Calculated properties

| Crystal | Space group | Case | Theory | Remark | Maximum zone-center phonon frequency (no LO-TO splitting) [1/cm] |
|---|---|---|---|---|---|
| Mg3STe2 | Imm2 | - | PET-OMat-S (machine-learned potential) | without LO-TO splitting | 316 |
| TiSiC2 | P-4m2 | - | vdW-DF2 | without LO-TO splitting | 721 |
| Mg3Pt4Ga | P4/mmm | - | DFT-PBEsol | without LO-TO splitting | 318 |
| LiBSe2 | I-42d | - | SevenNet-l3i5 (machine-learned potential) | without LO-TO splitting | 616 |
| Ta11Mo | Immm | - | DFT-PBEsol | without LO-TO splitting | 198 |
| HfTiNi | Pnma | - | hybrid DFT (HSE06) | without LO-TO splitting | 283 |
| K3TaSe3Te | Cmc2_1 | - | PET-OMat-S (machine-learned potential) | without LO-TO splitting | 280 |
| LiBi4Sb3O14 | C2/c | - | DFT (r2SCAN) | without LO-TO splitting | 760 |
| TaSiC2 | P-4m2 | at the lattice parameters of TiSiC2 | DFT (r2SCAN) | without LO-TO splitting | 766 |
| BaCuO2 | Cmmm | - | SevenNet-l3i5 (machine-learned potential) | without LO-TO splitting | 487 |
| Hf3Ta5N8 | Amm2 | - | MACE-MPA-0 (machine-learned potential) | without LO-TO splitting | 634 |
| Fr3Na2AgSbP | R3m | - | PET-MAD-S 1.6 (machine-learned potential) | without LO-TO splitting | 294 |
| In6AlP2Sb5 | R3m | - | PET-MAD-S 1.6 (machine-learned potential) | without LO-TO splitting | 423 |
| TaPt7 | I4/mmm | - | GFN1-xTB (tight binding) | without LO-TO splitting | 164 |
| BaAg2Ge3 | P6/mmm | - | DFT-PBEsol | without LO-TO splitting | 192 |
| YFeO3 | Imma | - | MACE-MPA-0 (machine-learned potential) | without LO-TO splitting | 604 |
| GaAl6BN8 | P3m1 | - | DFT-PBEsol | without LO-TO splitting | 1123 |
| Nb3Al2Mo3 | Immm | - | DFT-PBEsol | without LO-TO splitting | 338 |
| Mg2CdHg3O6 | C2/m | - | MACE-MPA-0 (machine-learned potential) | without LO-TO splitting | 636 |
| CaPbMo2O8 | I-4 | - | SevenNet-l3i5 (machine-learned potential) | without LO-TO splitting | 831 |
| H6NiO3F3 | R3m | - | PET-OMat-S (machine-learned potential) | without LO-TO splitting | 3125 |
| LaSiNbO6 | P-31c | - | SevenNet-l3i5 (machine-learned potential) | without LO-TO splitting | 730 |
| Cr3Fe3Ge2 | R32 | - | PET-OMat-S (machine-learned potential) | without LO-TO splitting | 290 |
| C40H60N2O6 | P-1 | under 4 GPa | PET-OMAD-S+D3(BJ) (machine-learned potential) | without LO-TO splitting | 3157 |
| Sc3Ag2 | I4/mmm | - | hybrid DFT (HSE06) | without LO-TO splitting | 238 |
| Au2Ag3 | R-3m | - | EAM (force field) | without LO-TO splitting | 156 |
| VPt5Ag2 | I4/mmm | - | DFT-PBEsol | without LO-TO splitting | 208 |
| Sc3SnC2 | P6_3/mmc | - | SevenNet-l3i5 (machine-learned potential) | without LO-TO splitting | 524 |
| Li2HSbS4 | P1 | - | MACE-MPA-0 (machine-learned potential) | without LO-TO splitting | 2381 |
| UV2 | Fd-3m | +1.5% strain applied along the [001] axis | DFT (r2SCAN) | without LO-TO splitting | 327 |
| Pd3Co4Ru | Cm | - | PET-OMat-S (machine-learned potential) | without LO-TO splitting | 250 |
| Nb3TiB2Sn2 | P3m1 | - | DFT-PBEsol | without LO-TO splitting | 650 |